Calculated properties

## trigonal SrLaAu$_{2}$P$_{2}$ (strontium lanthanum gold phosphide) [P$\bar{3}$m1], uniaxial strain ∥ [11$\bar{2}$0]: -3.6%, transverse dimensions constant
r²SCAN results
remark: without LO-TO splitting
highest Γ-point phonon frequency: 277 cm-1